[r²SCAN+rVV10] C8H7NdO9 in P-1, triclinic, (001)-oriented surface, top layer O (out of HO), then O, half a plane of C, H, H (out of HO) and HO (remark: 4f levels left out): energy of occupied surface states above the valence band maximum = 1.21 eV, directionally averaged tensile surface stress = 0.3 N/m
[r²SCAN+U] Rb2LiVCl6 in C2/m, (010) surface, ending in 2 Cl over Rb2LiVCl2: energy of occupied surface states above the valence band maximum = 0.19 eV, directionally averaged tensile surface stress = 0.0 N/m
[r2SCAN meta-GGA] SiO2 in P6222, (11-20) surface, ending in half a plane of Si over 2 O: energy of occupied surface states above the valence band maximum = 0.11 eV, empty surface state depth below EC = 0.18 eV, directionally averaged tensile surface stress = 2.8 N/m
[r²SCAN+U] iron orthoniobate in C2/m, monoclinic, (010)-oriented surface, top layer half a plane of FeNbO4, then FeNbO4: energy of occupied surface states above the valence band maximum = 0.11 eV, empty surface state depth below EC = 0.15 eV, directionally averaged tensile surface stress = 1.9 N/m
[r²SCAN+rVV10] Y5GaS9 in P-1, triclinic, (010)-oriented surface, top layer half a plane of S, then S: energy of occupied surface states above the valence band maximum = 0.47 eV, directionally averaged tensile surface stress = 0.9 N/m
[r2SCAN meta-GGA] ScAlN2 in Pmc2_1, orthorhombic, (010)-oriented surface, top layer ScN, then Al: energy of occupied surface states above the valence band maximum = 0.21 eV, empty surface state depth below EC = 1.25 eV, directionally averaged tensile surface stress = 1.3 N/m
[r2SCAN meta-GGA] BaNbF7 in P2_1/m, monoclinic, (010)-oriented surface, top layer F, then F and BaNbF3: energy of occupied surface states above the valence band maximum = 0.26 eV, directionally averaged tensile surface stress = 0.8 N/m
[r2SCAN meta-GGA] RbCd(CO3)F in P-6m2, hexagonal, (10-10)-oriented surface, top layer CdF, then O and, on the other side, top layer Rb, then 2 O: energy of occupied surface states above the valence band maximum = 0.13 eV, mean direction-averaged surface stress (tensile positive) = 0.7 N/m
[r2SCAN meta-GGA] Sr4SnO6 in R-3c, rhombohedral, (11-20)-oriented surface, top layer 2 Sr, then 2 O: energy of occupied surface states above the valence band maximum = 0.15 eV, empty surface state depth below EC = 0.41 eV, directionally averaged tensile surface stress = 0.2 N/m
[r2SCAN meta-GGA] NaBaPdH3 in P6_3/mmc, hexagonal, (10-10)-oriented surface, top layer half a plane of Na, then 2 H: energy of occupied surface states above the valence band maximum = 0.22 eV, directionally averaged tensile surface stress = 0.6 N/m
[r²SCAN+U] FeTiTaO6 in P4_2nm, tetragonal, (100)-oriented surface, top layer 3 O, then FeTiTa: energy of occupied surface states above the valence band maximum = 0.18 eV, directionally averaged tensile surface stress = 0.3 N/m
[r2SCAN meta-GGA] BaSeO4 in Pnma, (210) surface, ending in O over O and 2 O: energy of occupied surface states above the valence band maximum = 0.53 eV, directionally averaged tensile surface stress = 1.0 N/m